Simulation summary

| compound | symmetry | case | method | result |
|---|---|---|---|---|
| ordered Hf0.5Zr0.5O2 | Cmmm | point defect Cd_Hf | r²SCAN | distance from the Cd atom to its nearest neighbour, O (charge -1) 2.19 Å; displacement of the Cd atom from the lattice site (charge -1) 0.08 Å |
| α-quartz GeO2 | P3121 | Cd on Ge's site | DD-RSH-CAM | distance from the Cd atom to its nearest neighbour, O (charge +4) 2.16 Å; displacement of the Cd atom from the lattice site (charge +4) 2.36 Å; distance from the Cd atom to its nearest neighbour, O (charge +3) 1.99 Å; displacement of the Cd atom from the lattice site (charge +3) 2.12 Å; distance from the Cd atom to its nearest neighbour, O (charge +1) 2.00 Å; displacement of the Cd atom from the lattice site (charge +1) 1.60 Å |
| cubic SrTiO3 | Pm-3m | Cd on Ti's site | DD-RSH-CAM | distance from the Cd atom to its nearest neighbour, O (charge +1) 2.10 Å; displacement of the Cd atom from the lattice site (charge +1) 0.10 Å; distance from the Cd atom to its nearest neighbour, O (charge 0) 2.13 Å; displacement of the Cd atom from the lattice site (charge 0) 0.09 Å; distance from the Cd atom to its nearest neighbour, O (charge -2) 2.15 Å; displacement of the Cd atom from the lattice site (charge -2) 0.00 Å |
| Al2MgO4 spinel | - | point defect Cd_Mg | r²SCAN | distance from the Cd atom to its nearest neighbour, O (charge +1) 2.05 Å; displacement of the Cd atom from the lattice site (charge +1) 0.05 Å |